Calculated properties

GaN (P63/mmc)
functional: GLLB-SC
calculated min. direct gap: 3.044 eV
lab value: GaN (P63mc): band gap 3.39 eV (bulk)

GaIn$_5$N$_5$Sb (#156)
functional: HSE
calculated band-gap energy: 0.0 eV

GeSSe, 2D slab
functional: HSE06+D3(BJ)
remark: doubtful
CBM depth below vacuum: 5.7 eV

SnGeTe2 (Pm)
functional: LDA
remark: doubtful
Voigt–Reuss–Hill shear modulus: 26.98 GPa
aggregate Young's modulus Y (VRH): 65.87 GPa
Poisson's ratio (Voigt–Reuss–Hill average): 0.221
aggregate compressional wave velocity V$_P$: 3.414 km s⁻¹
polycrystalline transverse sound velocity: 2.044 km s⁻¹
Θ$_D$ (elastic): 219.9 K

MgPbSSe (#25)
functional: GGA-PBE
mean atomic volume: 27 A^3/atom

Ta2NbN3 (P-6m2)
functional: MACE-MPA-0 (machine-learned potential)
lowest optical-branch frequency at the BZ center (negative for an imaginary mode): 104.1 cm⁻¹

BiInNi2O6 (R3)
functional: GGA-PBEsol
density of states within about 0.2 eV of the Fermi energy: 0.483 states/eV per atom

PdPtSn$_2$ (#31), +4.5% shear strain between [010] and [100]
functional: rSCAN
calculated band-gap energy: 0.0 eV

V2FeAu (P4/mmm)
functional: MACE-MPA-0 (machine-learned potential)
mean atomic volume: 14 A^3/atom

FeLaO$_6$Sb$_2$ (#146), at 5 GPa
functional: GGA-PBEsol
unit-cell parameter a: 5.868 Å
cell parameter along the c axis: 13.43 Å
calculated density: 6.647 g/cm^3
mean nearest-neighbor separation: 2.060 Å
distance from oxygen to the closest atom in its first coordination shell: 2.001 Å
maximum first-shell O–neighbour separation r$_{max}$: 2.272 Å

Al$_4$AsP$_3$ (#38), on the lattice of Al4P3Sb
functional: GFN1-xTB (tight binding)
remark: without LO-TO splitting
highest phonon wavenumber at q = 0 (without LO–TO splitting): 363 cm⁻¹

HfO$_5$W (#6), +1.5% biaxial strain in the (100) plane
functional: GGA-PBEsol
remark: doubtful: the gap is so narrow that the bands may be crossed or inverted
calculated band-gap energy: 0.1 eV

HgSe$_2$Sn (#187)
functional: HSE
calculated band-gap energy: 0.0 eV

KNaAl2Te4 (I422)
functional: PET-OMAD-S (machine-learned potential)
heat of formation: -0.7 eV per atom

marcasite-type RuP2 (Pnnm)
functional: PBEsol0
calculated band-gap energy: 1.9 eV
lab value: optical gap 0.8 eV (300 K, direct)

CSi$_3$ (#115), +3.6% biaxial strain in the (001) plane, other dimensions held
functional: GFN1-xTB (tight binding)
remark: without LO-TO splitting
highest phonon wavenumber at q = 0 (without LO–TO splitting): 486 cm⁻¹

MnNiSiV (#216), at 16 GPa
functional: rev-vdW-DF2
net spin moment: 0.3 μB per atom

Br$_2$CsF$_2$Rb$_3$ (#139)
functional: SevenNet-0 (machine-learned potential)
lowest optical-branch frequency at the BZ center (negative for an imaginary mode): -78.68 cm⁻¹

InN$_6$Sc$_3$Y$_2$ (#156)
functional: SevenNet-l3i5 (machine-learned potential)
remark: without LO-TO splitting
highest phonon wavenumber at q = 0 (without LO–TO splitting): 612 cm⁻¹

FO$_2$Ta (#123), -1.5% uniaxial strain along [110]
functional: HSE06@PBE
calculated min. direct gap: 4.293 eV
lab value: unstrained FO2Ta (Pm-3m): optical gap 4.1 eV (powder, diffuse reflectance)

Al$_2$AsO$_8$P (#16)
functional: HSE06@PBE
calculated band-gap energy: 5.4 eV

LaO$_4$Ta (#36), -3.6% biaxial strain in the (001) plane, other dimensions held
functional: GGA-PBE
mean nearest-neighbor separation: 2.007 Å
distance from tantalum to the closest atom in its first coordination shell: 1.889 Å
maximum first-shell Ta–neighbour separation r$_{max}$: 2.131 Å

potarite (HgPd), +3% biaxial strain in the (001) plane
functional: AM05
density of states within about 0.2 eV of the Fermi energy: 0.356 states/eV per atom
mean Fermi speed: 8.159 10⁵ m/s
strain-induced change in total energy: 9.839 meV atom⁻¹
average in-plane stress (tensile positive): 2.517 GPa

HfGeO4 (I-4m2)
functional: SevenNet-l3i5 (machine-learned potential)
Voigt–Reuss–Hill shear modulus: 55.44 GPa
aggregate Young's modulus Y (VRH): 149.7 GPa
C11: 283.7 GPa
C12: 86.62 GPa
C13: 130.2 GPa
C33: 240.8 GPa

corundum-type In$_2$O$_3$ (#167), +1.5% shear strain between [1-100] and [0001]
functional: r²SCAN
calculated min. direct gap: 1.832 eV
lab value: unstrained In2O3 (Ia-3): band gap 2.7 eV

HfO$_4$Ti (#119), +0.8% biaxial strain in the (001) plane
functional: LDA
lowest optical-branch frequency at the BZ center (negative for an imaginary mode): -99.94 cm⁻¹

RuCoAl2 (P4/mmm), -2.4% biaxial strain in the (001) plane, other dimensions held
functional: r²SCAN
remark: without LO-TO splitting
highest phonon wavenumber at q = 0 (without LO–TO splitting): 416 cm⁻¹

AsFe$_3$O$_7$ (#160)
functional: PBE+U
maximum spin magnetic moment on a single atom: 4.260 μB

Ge$_3$Si$_5$ (#38), +3% biaxial strain in the (001) plane
functional: GGA-PBEsol
remark: without LO-TO splitting
highest phonon wavenumber at q = 0 (without LO–TO splitting): 456 cm⁻¹

InB2PAs2 (P3m1), on the lattice of GaB2PAs2
functional: HSE
calculated band-gap energy: 0.4 eV

2H-Se$_2$W
functional: GFN1-xTB (tight binding)
conduction-band effective mass: 0.56 m0

BiSbSe$_3$ (#160)
functional: r2SCAN+D4
heat of formation: -0.3 eV per atom